Computed values

[DFT-HSE06] In3GaPAs3 (Cm), (010) face, thickness t = 6.3 Å: average nearest-neighbor distance = 2.508 angstrom, film thickness measured between the outermost atomic centers = 4.851 angstrom, minimum nearest-neighbour distance = 2.330 angstrom
[DFT-PBEsol] Mg4Pt2PdAu (R-3m): formation energy from the elements = -0.72 eV per atom
[DFT-r2SCAN] Sr2MgZnBi4 (I-4m2), (100) face, thickness t = 4.5 Å: average nearest-neighbor distance = 2.990 angstrom, film thickness measured between the outermost atomic centers = 6.728 angstrom, minimum nearest-neighbour distance = 2.735 angstrom
[DFT-HSE06] Cr2TiNbN4 (P1), point defect C_N (site 5 of 8), substituted fraction x = 1/16: N(E) within ~0.4 eV of E_F = 0.162 states/eV per atom, degree of spin polarisation around E_F = -1.98 %, cell spin magnetic moment = 0.115 Bohr magnetons, largest local magnetic moment (spin contribution) = 2.480 Bohr magnetons
[r²SCAN+D3(BJ)] BaPb2I6 (R-3m), neutral point defect V_Ba, calculated in a cell of 36 atoms: calculated largest spacing between adjacent energy levels near the Fermi level = 2.315 eV, calculated gap between the highest occupied and lowest unoccupied levels = 0.000 eV
[HSE06+D3(BJ)] HfZrS2Se2 (Pm) (remark: doubtful): electron effective mass = 0.59 m_0
[DFT-HSE06] Ti3Mo4RuN8 (Cm): N(E) within ~0.4 eV of E_F = 0.236 states/eV per atom
[DFT-r2SCAN] Sr3LaFe4O12 (Im-3m), neutral point defect V_O, calculated in a cell of 40 atoms: mean radial displacement of the defect's first coordination shell (positive outward) = 0.048 angstrom, maximum host-atom displacement = 0.269 angstrom
[DFT-r2SCAN] Fe2PdNi6 (C2/m), (001) face, thickness t = 14.3 Å: net spin moment = 1.18 μB per atom
[DFT-PBEsol] Ta2CoSi2 (C2/m), (100) surface, 16.8 Å film: calculated energy gap = 0.00 eV
[revPBE0] Cs2MgBr2Cl2 (I4/mmm): Θ_D (elastic) = 144.1 K
[DFT-HSE06] SnGe13C2 (Cm), point defect As_Ge (site 1 of 13), substituted fraction x = 1/39: N(E) within ~0.4 eV of E_F = 0.145 states/eV per atom